Calculated properties

According to revTPSS, PbRuO$_3$ (Pm-3m, cubic) has a total magnetic moment per atom of 0.36 μB per atom. According to PBE+U, Na$_4$AuCoO$_5$ (Cmcm, orthorhombic) has a total magnetic moment per atom of 0.00 μB per atom. According to HSE06, a 2D slab of CdFePBr (remark: not the ground state) has a total magnetic moment per atom of 0.79 μB per atom. According to LDA, Mn$_2$CoPd (P4/mmm, tetragonal) (+1% uniaxial strain along [001]) has a total magnetic moment per atom of 2.22 μB per atom. At the PBE level, NaNdO2 (I41/amd) (on the lattice of NaGdO2) shows a total magnetic moment per atom of 0.75 μB per atom. According to PBEsol, Ca$_2$SbVO$_6$ (I4/m, tetragonal) has a total magnetic moment per atom of 0.20 μB per atom. At the PBEsol+U level, a 2D slab of ordered MnCl$_{1.5}$Br$_{1.5}$ shows a total magnetic moment per atom of 1.00 μB per atom. At the LDA level, CePtSi$_2$ (Cmcm, orthorhombic) (+1% biaxial strain in the (100) plane) shows a total magnetic moment per atom of 0.06 μB per atom. At the PBE+SOC level, MnZn (Pm-3m, cubic) shows a total magnetic moment per atom of 1.39 μB per atom. At the PBE level, Lu$_4$CoGa$_{12}$ (Im-3m, cubic) shows a total magnetic moment per atom of 0.00 μB per atom. At the LDA level, a sheet of CoCl2 (+2.4% biaxial strain in its plane) shows a total magnetic moment per atom of 1.00 μB per atom. According to rev-vdW-DF2, MnPS3 (C2/m) (+1% biaxial strain in the (001) plane, other dimensions held) has a total magnetic moment per atom of 0.00 μB per atom. At the HSE06 level, Pb$_2$TiRuO$_6$ (Pmm2, orthorhombic) (+0.8% biaxial strain in the (001) plane) shows a total magnetic moment per atom of 0.20 μB per atom. At the r2SCAN level, Mn$_2$RuPtAs$_2$ (Pmn2$_1$, orthorhombic) shows a total magnetic moment per atom of 1.16 μB per atom. At the PBE level, V$_2$S$_5$ (Cmmm, orthorhombic) (at 0.5 GPa) shows a total magnetic moment per atom of 0.12 μB per atom. According to MS2, IrNi$_2$Au (Pmmm, orthorhombic) (at 1.5 GPa) (remark: doubtful) has a total magnetic moment per atom of 0.43 μB per atom.